First-principles data

Crystal & Case & Method & Remark & gas-phase electronic term ΔE‡_gas of the Gibbs energy of activation at 25 °C [kJ/mol] & Continuum solvation contribution to the Gibbs energy of activation at 25 °C [kJ/mol] & Contribution of the zero-point energy change to the free energy of activation at 25 °C [kJ/mol] & Thermal enthalpy contribution to ΔG‡ at 25 °C [kJ/mol] & −TΔS contribution to ΔG‡ at 25 °C [kJ/mol] \\
\hline
aqueous-phase hydrolysis of the Si-C linkage by H$_{3}$O⁺ in the SiF$_{3}$-CH$_{3}$ cluster representing a low-κ organosilicate dielectric & associative attack at 1 molar etchant, with 4 more water molecules included explicitly & ωB97M-V/SMD//B3LYP-D4 & this method missed its lab check; probably too high, as the hydronium must stay beside the bond & 157.7 & -45.2 & 2.1 & -4.1 & 60.1 \\